Simulation summary

crystal & space group & system & functional & remark & result \\
\hline
clean Si(001)-2×1 with rebonded SB steps & - & reaction C2H2(g) → C2H2* (addition to dangling bonds; one C atom bonds to each site) at two neighbouring rebonded atoms at a step's foot (bare Si and bare Si), 4.73 nm² cell & rev-vdW-DF2//r2SCAN+rVV10 & r2SCAN+rVV10 missed its lab check on barriers; a barrierless path may exist; a higher saddle may lie on the way; a lower path may exist; a structure isn't fully relaxed; its electronic state is in doubt; the saddle may be that of another motion; the steps were kept buckled, though a level form with spins is lower in some methods & reverse activation barrier E$_{a}$(rev) 2.27 eV \\
CH$_{4}$ on aluminum-terminated D0₂₃-structured ZrAl$_{3}$(110) & - & - & r2SCAN+rVV10//rev-vdW-DF2 & the same calculation in rev-vdW-DF2 missed its lab check on binding energies & ΔG$_{ads}$ (harmonic approximation, 200 °C, 10 Pa) 0.66 eV; ΔG$_{ads}$ (harmonic approximation, 300 °C, 10 Pa) 0.81 eV; ΔG$_{ads}$ (harmonic approximation, 400 °C, 10 Pa) 0.95 eV \\
vacancy-compensated Zr-doped AlN in the layered hexagonal phase, kept flat, with 6.25% Zr and 2.08% vacancies per cation site & - & clamped to the wurtzite phase's (0001) plane at +1% biaxial strain, one quasi-random Al44Zr3N48 cell & HSE06 on r2SCAN+rVV10 geometries & not checked against measurements & ΔE$_{v}$ (E$_{v}$ minus that of the wurtzite film, anion-referenced) 0.24 eV; conduction band minimum relative to that of the wurtzite film, aligned at the anions 0.14 eV \\
polar orthorhombic Hf$_{0.75}$Zr$_{0.25}$O$_{2}$ (space group 29) with a cation-site Ge fraction of 3.12% & - & stress-free, one quasi-random Hf23Zr8GeO64 cell, lowest unconstrained path found for polarization reversal in 32 formula units & r2SCAN+rVV10 & - & transition-state cell volume normalised by the number of cation sites 33.36 Å3; theoretical band-gap energy (at the transition state) 4.86 eV \\
amorphous oxide with a metal composition of In:Ga:Zn = 5:1:3 & - & O atom (bonded to 4 In and 1 Zn; 3.44 Å from the defect) at two interstitial H from a split H2 (charge 0; as one H on metal and a hydroxyl; the metals nearest to either H are Zn at 1.7 Å, Zn at 2.0 Å, In at 2.5 Å, In at 2.6 Å and In at 2.6 Å) & r²SCAN & such values missed their lab check; a learned potential made the glass & ¹⁷O quadrupolar coupling constant C_Q 3.25 MHz; η$_{Q}$ 0.34 \\
the aqueous cleavage of the Hf-O bond of Hf(OSiH3)2(OH)-OSiH3 (a cluster model of a silicate of Hf) by water & - & 3 further explicit waters, in pure water, hydrolysis & PBE0-D3(BJ)/SMD//B3LYP-D4 & this method missed its lab check; the change with temperature is unreliable; the metal has fewer neighbors than in many solids, so may react far more easily than its film; the metal may hold too few waters; ωB97M-V's barriers on metals are below measured ones; forms with a further bridge, which can be much lower, were left out & per-bond log10 TST rate (rate in s⁻¹) in water alone at T = 80 °C 5.3; per-bond log10 TST rate (rate in s⁻¹) in water alone at T = 160 °C 6.5 \\
amorphous InGaZnO4 (cooled at 3 K/ps) & - & In atom (neighbours O at 2.06, 2.08, 2.12, 2.16 and 2.24 Å; nearest metal Ga at 3.13 Å; 4.81 Å from the defect) at an O vacancy holding one H (charge 0; as H on metal; the missing O was bonded to 1 In, 1 Ga and 2 Zn; nearest metals Ga at 2.0 Å, In at 2.1 Å, Zn at 2.1 Å, Ga at 2.9 Å and Zn at 3.3 Å) & HSE06 on r2SCAN geometries & not checked against measurements; a learned potential made the glass; this method's Ga and In couplings were 30 to 70% too small in two measured radicals; the isotropic part lacks core polarization; this form is never the stable one in HSE06 & a$_{iso}$(¹¹⁵In) 33.9 MHz; principal hyperfine parameter A$_{ii}$ of ¹¹⁵In (smallest in magnitude) 32.1 MHz; principal value of A(¹¹⁵In) with the second-largest magnitude 32.3 MHz; principal value of A(¹¹⁵In) with the largest magnitude 37.2 MHz \\
SiO$_{2}$(101) (α-cristobalite, single SiOH: 4.9 nm⁻²) & - & O atom (in C8H24N4O3Ta; bonded to 2 O) of the adsorbed product of the step O-Ta(NMe2)4* + O3 → O-Ta(NMe2)3(NMeCH2-OOOH)* (earlier: Ta(NMe2)5 binds at O-H and loses NMe2 as HNMe2), coverage 0.61 per nm² & r2SCAN ΔSCF on r2SCAN+rVV10 geometries & not checked against measurements; the product may have lower forms; less sure, as electrons probably drifted into a level that the hole pulls down & ΔE$_{B}$(O 1s) vs. gaseous O$_{3}$ (O bonded to 2 O) -7.43 eV; final-state (screening) contribution to the O 1s core-level binding-energy shift relative to O bonded to 2 O in gaseous O$_{3}$ -2.97 eV \\
clean (10$\bar{1}$0)-oriented GaN surface & - & F atom (in C5HF6O2; bonded to C, and to Ga of the surface) of reacted hexafluoroacetylacetone (enol) (split into C5HF6O2 (on Ga and N) and H (on N)), coverage 1.01 per nm² & r2SCAN ΔSCF on r2SCAN+rVV10 geometries & not checked against measurements; other products may be lower & core-level F 1s binding-energy shift relative to F bonded to C in gaseous Hhfac, a mean over 3 such atoms -1.98 eV; initial-state part of the F 1s shift (relative to F bonded to C in gaseous Hhfac, a mean over 3 such atoms) 0.32 eV; final-state (screening) part of the F 1s shift (relative to F bonded to C in gaseous Hhfac, a mean over 3 such atoms) -2.30 eV \\
bare monoclinic ZrO2(-111) & - & ordered monolayer of the phosphonic acid C12H11O3P (R-PO(OH)2 → RPO3H* + H*, R = biphenyl-4-yl, H* on a surface anion), 2.25 molecules per nm², 1 per cell & rev-vdW-DF2 & protons moved, so the layer isn't quite the equation's product & mean number of adsorbate–substrate bonds 3 per molecule; average length of the bonds between the molecule's oxygen and surface zirconium 2.19 Å \\
Rh & Fm$\bar{3}$m & Mo solute atom at the (111) surface, unreconstructed, with the B step (close-packed, with a triangular microfacet), on the vicinal (332) surface with terraces 12.3 Å wide, one Mo per 8.0 Å of step, relative to Mo in place of a top-layer Rh atom in the terrace's middle & RPBE on rescaled PBEsol geometries & not checked against measurements; a single point with large forces left, so relaxing it would change the energy & relative energy of the solute on a step-edge Rh lattice site 0.12 eV; site energy of the solute embedded in the lower terrace in place of a top-layer rhodium atom at the step foot -0.48 eV; site energy as a step-attached adatom (extra Rh atom referenced to the bulk) 0.90 eV; site energy as a terrace adatom (extra Rh atom referenced to the bulk) 1.69 eV \\
Hf interstitial in a-Ta$_{4}$N$_{5}$ & - & relaxed from the largest voids, mean over sites & RPBE on r2SCAN geometries & the same calculation in r2SCAN missed its lab check; a learned potential made the glass; some hops don't start from their lowest state; some hops end in hardly any well; single hops understate the barrier to diffusion & lowest hopping barrier (single jump) 1.70 eV \\
p(2×2) asymmetric-dimer phase of bare Ge(100) & - & band of the C-C stretch of CH3 bonded to C (mixed with the N-C stretch of CH2 bonded to C and N; the 3rd highest in wavenumber of 3 such; one mode per cell) at the reacting site after the step Hf(NEtMe)4 → Hf(NEtMe)3* + NEtMe*, 1.3 nm² cell & rev-vdW-DF2 & the product may have lower forms & harmonic frequency 857 cm-1 \\
slab model of the orthorhombic Pca21 Hf$_{0.5}$Zr$_{0.5}$O$_{2}$ (011) surface (free-standing, 8 cation layers) & - & polar axis c, Hf and Zr in alternate planes, with 1 × (O²⁻ added on the positive face and O²⁻ taken off on the negative face) per 37 Å² cell & one-shot HSE06 on r2SCAN+rVV10 orbitals and geometries & not checked against measurements; includes the effect of the field from its faces' net charge; the bare film is only metastable; it may have no barrier to the lower form; only metastable & total-energy difference from the pristine slab per charge pair introduced at the surfaces (negative = stabilizing) 0.205 eV \\
NiSi & Pnma & I bound to the Si vacancy, I next to 6 Ni and 3 Si, including the vacancy's formation, I taken from HI with release of H2, removed Si referred to the pure element & PBEsol on rescaled r2SCAN geometries & not checked against measurements & solution energy E$_{sol}$ excluding zero-point energy 3.85 eV; dissolution energy with r2SCAN zero-point correction 3.88 eV \\
amorphous GaZnO_x (Ga/Zn = 1/1) & - & O atom (bonded to 1 Ga and 2 Zn at 1.83 to 1.91 Å), defect-free, quenched sample 3 & LAK on r2SCAN geometries & such values missed their lab check; a learned potential made the glass & ¹⁷O quadrupolar coupling constant C_Q 5.67 MHz \\
reaction Al(N(CH3)2)(Me-amd)* → Al(N(CH3)2)* + Me-amd* on Al/Cu-terminated θ-CuAl2(101) & - & Me-amd: N,N'-dimethylacetamidinate & harmonic transition-state theory on RPBE//rev-vdW-DF2 & the saddle has no imaginary mode on a rigid slab & log10(k$_{f}$/s⁻¹) at 200 °C -3.5; log10(k$_{f}$/s⁻¹) at 300 °C -1.0; log10(k$_{f}$/s⁻¹) at 400 °C 0.7; lg(k$_{rev}$/s⁻¹) at 300 °C, site-normalised, unit coverages 6.0 \\
B3 AlAs & - & Be$_{Al}$ center, in its lowest form at each charge & HSE & not checked against measurements & diagonal component of the isotropic elastic dipole tensor, P$_{11}$ = P$_{22}$ = P$_{33}$ (charge state -1, E$_{F}$ at VBM, positive for lattice expansion) -5.3 eV \\
bare, unpassivated amorphous Al$_{2}$O$_{3}$ & - & surface Al atom (bonded to 3 O, and to Cl of the adsorbate; 0.1 Å below the adsorbate-free surface's top heavy atom) beside reacted SiMe3Cl (split into C3H9Si (on O) and Cl (on Al)), coverage 0.90 per nm² & HSE06 ΔSCF on r2SCAN+rVV10 geometries & its lab check passed, but had no case like this; one small patch, and a learned potential made the glass; other products may be lower & ΔE$_{B}$(Al 2p3/2) relative to the substrate line 0.03 eV \\
IrO$_{2}$ & P4$_{2}$/mnm & rutile-type structure, in shear on (010) along [001], other stresses relaxed & r²SCAN & run without spin, though a magnetic state lies lower at the highest stress & minimum acoustic wave modulus ρv_min² (38.5% shear strain) 30.8 GPa \\
IrSi & Pnma & Cl$_{i}$ center, another low site, Cl next to 2 Si and 3 Ir, host Si displaced off the lattice sites, 0.74 Å from the nearest ideal Si site & r²SCAN & - & QTAIM atomic charge q(Cl) -0.62 e; chlorine atomic volume V from Bader partitioning 14.6 Å3 \\
hydroxylated wurtzite ZnO(0001), with 5.6 bridging OH per nm² & - & surface Zn atom (bonded to 3 O, and to O of the adsorbate; 1.2 Å below the adsorbate-free surface's top heavy atom) beside the adsorbed product of the step O-Sn(OMe)3* + H2O → O-Sn(OH)(OMe)2* + MeOH (earlier: Sn(OMe)4 monomer binds at O-H and loses OMe as MeOH), coverage 0.92 per nm² & r2SCAN on r2SCAN+rVV10 geometries & the slab has an unscreened polarization field; the product may have lower forms & Q$_{Bader}$ of Zn (ground state) 1.30 e; q$_{Bader}$(Zn) with the core hole (hole charge included) 1.88 e \\
gaseous SrMe2 & - & name: dimethylstrontium & binary-encounter-Bethe (BEB) theory on G0W0 levels//ωB97X-D3(BJ) & not checked against measurements & electron energy at the ionization cross section maximum 54 eV \\
amorphous As2Se3 & - & reaction As-As + HF → As-F + H-As of one molecule with one As-As bond, at one 2.55 Å bond picked for a low transition state, with the attacked As bonded to 2 Se and 1 As, and the leaving As to 2 Se and 1 As at angles of 101° and 103° to the bond & transition-state theory on r2SCAN+rVV10 & not checked against measurements; a learned potential made the glass; other bonds change too; may be several orders of magnitude too high; the highest of 3 saddles; no tunnelling or back reaction & base-10 logarithm of the unimolecular rate constant in s⁻¹ for reaction of the pre-reactive complex at 25 °C -7.6; log10 of the reaction rate per bond in s⁻¹ at 25 °C, in equilibrium with the gas at 1 bar -7.6 \\
H_i defect in amorphous In-Mg oxide, cation ratio In:Mg = 5:1 & - & mean over sites & DD-PBE0 & a learned potential made the glass; not checked against measurements; some of its traps are shallow in r2SCAN, and may ionise in a larger cell & E(OH beside 2 trapped e⁻) − E(hydride) at charge -1 -0.41 eV \\
amorphous oxide with a metal composition of In:Ga:Zn = 1:3:6 & - & H atom (of a hydroxyl; nearest O at 0.973 and 2.10 Å; its O has Zn at 1.97 Å (which has 4 O), Zn at 2.10 Å (3 O), Zn at 2.12 Å (4 O)) at interstitial H (charge -1; as a hydroxyl; nearest metals Zn at 2.6 Å, Zn at 2.7 Å, Zn at 2.9 Å, Ga at 3.0 Å and In at 3.2 Å) & r²SCAN & such values missed their lab check, which had only other elements; a learned potential made the glass; it may ionize in a larger cell; metals trap two of the electrons, and in HSE06 such forms are almost never as stable as charge +1 & electric quadrupole coupling constant C_Q of the ²H nucleus 0.275 MHz; η$_{Q}$ 0.04 \\
4H-SiC (0001) bearing a single OH on each uppermost Si atom & - & ordered monolayer of the silanetriol C11H27NO3Si (O-H* + R-Si(OH)3 → O-Si(OH)2R* + H2O, R = 11-aminoundecyl), 3.49 molecules per nm², 2 per cell & r2SCAN+rVV10 on rev-vdW-DF2 geometries & this kind of calculation missed its lab check; on the hexagonally stacked one of this polytype's two terraces; such changes were mostly too negative; the silanes aren't cross-linked; the uncoated slab has two close forms, which differ in work function & ΔΦ (vacuum level shift, no band bending) 0.32 eV \\
amorphous InGaO_x (In/Ga = 1/5) & - & Ga atom (bonded to 5 O; 3.40 Å from the defect) at an O vacancy holding one H (charge +1; as H on metal; the missing O was bonded to 3 Ga; nearest metals Ga at 1.9 Å, Ga at 2.2 Å, Ga at 2.5 Å, Ga at 3.4 Å and Ga at 3.4 Å) & LAK on r2SCAN geometries & such values missed their lab check; a learned potential made the glass; includes a lasting rearrangement of the glass & nuclear quadrupole coupling constant C_Q of ⁷¹Ga 11.8 MHz \\
short-circuited Rh(111)/Hf$_{0.5}$Zr$_{0.5}$O$_{2}$(111)/Rh(111) capacitor with the film in the ferroelectric Pca2_1 phase & - & 6 cation planes thick, ordered alloy, fcc Rh strained to fit the film, abrupt single-domain model, polarization counted from cubic fluorite, with 1/2 O added and 1/2 H added for each outermost cation at its top interface, at the top electrode & PBEsol on r2SCAN+rVV10 geometries & the same calculation in r2SCAN+rVV10 missed its lab check; includes any change in the interface's bonding & electron barrier with polarization pointing away from the electrode minus that with it pointing toward the electrode -0.23 eV \\
Ni$_{2}$Si & Pnma & Sn diffusing by the vacancy mechanism, on Ni's site, paired with a vacancy of Ni, axes b < a < c & optB86b-vdW on r2SCAN geometries & not checked against measurements & impurity–vacancy binding energy (positive if attractive) 0.50 eV \\
HfSiO4 & I41/amd & Sb on Hf's site, net spin 0 μB at charge +1 and 1 μB at charge 0 & HSE06 + one-dimensional multiphonon theory & one charge is never the lowest (negative U); from an extrapolated curve; other routes probably dominate; such values missed their lab check badly, and real capture can be far faster & electron trapping cross-section at 300 K, direct multiphonon mechanism, trap charge +1 before capture 1.4e-23 cm²; electron trapping cross-section at 150 K, direct multiphonon mechanism, trap charge +1 before capture 3.8e-24 cm²; electron trapping cross-section at 450 K, direct multiphonon mechanism, trap charge +1 before capture 1.3e-22 cm²; electron trapping coefficient at 300 K via direct multiphonon emission, trap charge state +1 prior to capture 6.6e-17 cm³/s; activation energy of the electron capture cross-section near 300 K, charge state +1 0.11 eV \\
the reaction Ir(cod)* → Ir(cyclo[CH2CH2CHCHCH2CHCHCH])* + H* on Ir(100) & - & cod: 1,5-cyclooctadiene & harmonic transition-state theory on RPBE//rev-vdW-DF2 & - & log10(k$_{f}$/s⁻¹) at 200 °C 2.0; log10(k$_{f}$/s⁻¹) at 300 °C 3.9; log10(k$_{f}$/s⁻¹) at 400 °C 5.2; lg(k$_{rev}$/s⁻¹) at 300 °C, site-normalised, unit coverages 3.6 \\